Calculated properties

When H2O adsorbed on α-quartz SiO2(10-10) with 7.6 vicinal silanols per nm² (coverage 0.76 × 10¹⁴ cm⁻², molecular state) is calculated with ωB97M-V//r2SCAN+rVV10 (remark: the same calculation in r2SCAN+rVV10 missed its lab check), the adsorption energy (negative if bound) is -0.56 eV.